compound  method  remark  closest W separation at the energetically most favourable adsorption site [Å]  vertical adatom height in the most favourable adsorption site, referenced to the clean surface's outermost atom [Å]  Bader charge at the most stable site [e]  absolute Hirshfeld spin moment of the adatom at its most stable site [μB]
one adsorbed Cu atom on an W(100) substrate  r²SCAN+rVV10  the slab's magnetism may be an artefact  2.59  1.26  -0.44  0.00